Computed values

hexagonal Sb₂Te; r2SCAN+SOC (remark: The undoped crystal's own electrons and holes change the coefficient by 10 μV/K or more up to 10¹⁹ per cm³ at 300 K, up to 10²⁰ at 600 K and up to 10²⁰ at 900 K, and the second set's often at heavier doping and lower temperature too. Those values, of which some even have their sign reversed, hang on the gap, and on giving electrons and holes the same relaxation time. r2SCAN can close a real gap); undoped Seebeck coefficient (300 K) 32 μV/K; undoped Seebeck coefficient (600 K) 5 μV/K; undoped Seebeck coefficient (900 K) -17 μV/K
amorphous Co56B28Hf10Ni6; r2SCAN (remark: a learned potential made the glass; the density missed its lab check); mean coordination by solid-angle shells 11.820; mean bond length by solid-angle shells 2.421 Å
rhombohedral Rh₂CoSc₄ (R3̄m); r2SCAN+SOC; magnetic anisotropy constant 0.11 MJ/m³; magnetic anisotropy energy 0.088 meV per magnetic atom
tetragonal HgMgSe₂ (P4̄m2); r2SCAN+rVV10; quadrupole coupling size (Hg) 18.6 MHz; highest NQR line (Hg) 9.30 MHz
tetragonal Au₄La₃Ca (I4/mmm), 197Au Mössbauer spectrum; r2SCAN; quadrupole splitting (Au) -0.14 mm/s; field gradient Vzz (Au) -1.20 ×10²¹ V/m²; field gradient's asymmetry (Au) 0.71
tetragonal Co₅Hf₄Sc (P4/mmm); r2SCAN+SOC; magnetic anisotropy constant 1.28 MJ/m³; magnetic anisotropy energy 0.25 meV per magnetic atom; magnetic anisotropy field 11 T; magnetic hardness parameter 4.25; bound on the energy product 18 kJ/m³
tetragonal CrCs₂Cl₂F₄ (I4/mmm); r2SCAN+SOC; magnetic anisotropy constant -0.23 MJ/m³; magnetic anisotropy energy -0.29 meV per magnetic atom
monoclinic ZnMgTe₂ (Cm); r2SCAN+rVV10; vibrational free energy (200 K) -5 meV/atom
PtCu2Au2 (Cmmm); r2SCAN; field gradient Vzz (Au) -4.28 ×10²¹ V/m²; field gradient's asymmetry (Au) 0.68; quadrupole coupling size (Au) 56.6 MHz; highest NQR line (Au) 30.4 MHz
tugtupite (AlBeNa₄Si₄O₁₂Cl); r2SCAN; rms displacement at 298 K (Si, c) 0.073 Å; rms displacement at 298 K (Si, perpendicular to c) 0.071 Å; rms displacement at 298 K (O, c) 0.095 Å; rms displacement at 298 K (O, perpendicular to c) 0.097 Å; rms displacement at 298 K (Cl, c) 0.138 Å; rms displacement at 298 K (Cl, perpendicular to c) 0.143 Å
orthorhombic Sr₂GeO₄ (Fddd), Cl dopant on an O site (Cl_O), in the growth limit that most favours this defect; r2SCAN with HSE06 band edges; formation energy with Fermi level in mid gap 1.52 eV
monoclinic HgLaGe (C2/m); r2SCAN; quadrupole coupling size (Hg) 94.6 MHz; highest NQR line (Hg) 51.0 MHz